Calculated properties

Task: estimate the PBE+D3 result for InGaS$_{3}$ (0 1 0) in Cm (film thickness 7.7 Å).
Answer: VBM depth below vacuum 6.31 eV

Q: What does DFT (PBEsol) give for MgCd$_{2}$Zn$_{3}$O$_{6}$ in Cm?
A: The ρ is 5.716 g/cm^3, the average nearest-neighbour interatomic distance is 1.995 angstrom, the lattice constant a is 5.749 angstrom, the unit cell dimension b is 9.997 angstrom, the c-axis lattice parameter is 5.795 angstrom and the lattice parameter β (conventional cell) is 109.2 deg.

Task: estimate the r2SCAN meta-GGA result for Cu$_{2}$MnGeS$_{4}$ in Pmn2$_{1}$.
Answer: mean atomic volume 19.0 A^3/atom

Q: What does DFT (PBEsol) give for Hf2RuNi in P4/mmm?
A: The electronic DOS in a window of about ±0.2 eV centered on the Fermi energy is 0.698 states/eV per atom, the mean Fermi velocity ⟨v$_{F}$⟩ is 4.092 10⁵ m/s, the Hill-averaged shear modulus G$_{H}$ is 68.60 GPa, the Hill Young's modulus E$_{H}$ is 182.7 GPa, the stiffness matrix element C11 is 302.1 GPa and the stiffness matrix element C12 is 121.7 GPa.

Task: estimate the PET-MAD-S 1.6 (machine-learned potential) result for the point defect $\mathrm{V_{In}}^{×}$ in Zr$_{2}$InC MAX phase (32-atom supercell, elemental reference states).
Answer: E$_{form}$ 2.62 eV

Q: What does DFT (PBE) give for ZrNiSi$_{2}$ in Pmn2$_{1}$ (remark: without LO-TO splitting)?
A: The maximum zone-center phonon frequency (no LO-TO splitting) is 395 cm-1.

Q: What does DFT (PBEsol) give for ZnGeN$_{2}$ (0 1 0) in P2$_{1}$/c (film thickness 12.7 Å)?
A: The average nearest-neighbour interatomic distance is 1.869 angstrom, the distance between the top and bottom atomic planes of the slab is 11.28 angstrom and the shortest interatomic distance is 1.745 angstrom.

Q: What does DFT (PBE) give for ordered InP$_{0.5}$Sb$_{0.5}$ (11$\bar{2}$0) in R$\bar{3}$m (film thickness 4.0 Å)?
A: The average nearest-neighbour interatomic distance is 2.637 angstrom, the distance between the top and bottom atomic planes of the slab is 2.863 angstrom and the shortest interatomic distance is 2.567 angstrom.